Sn5MgCa in Cmmm, orthorhombic, Mössbauer hyperfine parameters of 119Sn
functional: DFT (r2SCAN)
mean isomer shift against CaSnO3 or SnO2: 2.50 mm/s

ZnAg2La5 in I4/mcm, tetragonal
functional: DFT (r2SCAN)
nearest neighbours (Ag–Ag): 3.11 Å
nearest neighbours (La–Zn): 3.15 Å
nearest neighbours (La–Ag): 3.19 Å